Q: What does transition-state theory on rev-vdW-DF2//r2SCAN+rVV10 (no better than guessing on published processes) give for the initial uptake of bis(ethylcyclopentadienyl)ruthenium after the inhibitor trimethoxy(propyl)silane (100 Pa; a full layer wherever it stays) on clean (0001) surface of ruthenium versus AlN(0001) with 3/4 ML of NH2 and 1/4 ML of NH3 bound atop the surface Al atoms (10 Pa precursor partial pressure) (remark: this method missed its lab check on sticking probabilities; first steps on ideal surfaces, not a film's selectivity; this approach missed its lab check on selectivity; uptake on AlN may be too low; uptake on Ru(0001) is rough)?
A: The log10 of the Ru(0001)/AlN uptake rate ratio at 150 °C is 18.4, the log10 of the Ru(0001)/AlN uptake rate ratio at 250 °C is 14.7 and the log10 of the Ru(0001)/AlN uptake rate ratio at 350 °C is 12.2.

Q: What does DFT-r2SCAN give for an O atom (neighbours Ga at 1.83 Å (which has 4 O), Ga at 1.85 Å (4 O), In at 2.18 Å (5 O), In at 2.40 Å (6 O); 2.96 Å from the defect) at interstitial H (charge -1; as H on metal; nearest metals Ga at 1.6 Å, In at 2.9 Å, Zn at 2.9 Å, In at 3.1 Å and Zn at 3.1 Å) in low-density a-InGaZnO4 model with ρ = 4.75 g·cm⁻³ (remark: such values missed their lab check; a learned potential made the glass; the structure isn't a minimum in HSE06; usually not the lowest form at this charge; includes a lasting rearrangement of the glass; the sign means little, as η is near 1)?
A: The ¹⁷O NMR quadrupolar coupling parameter C_Q is 2.52 MHz and the η (EFG) is 0.91.